{"compound": "bcc W(110) under a thin melt-quenched Ta layer", "system": "layer atom density 28 per nm², sample mean (N = 2), simulation cell area 114 Å²", "method": "DFT-r2SCAN", "remark": "not checked against measurements; a learned potential made the layer; so thin a layer can crystallize, which makes the result depend on the cell; the samples are probably one ordered structure", "k∥-conserving fraction of electron reflection": 1, "fraction of electrons undergoing interband reflection": 0.02}
{"compound": "formation of rearranged Hf(SiH3)3⁺ from Hf(SiH3)4 by electron impact in the gas phase (other products: SiH3 + 2e⁻)", "method": "CCSD(T)//ωB97X-D3(BJ)", "remark": "not checked against measurements", "thermodynamic threshold energy at 0 K [eV]": 9.28}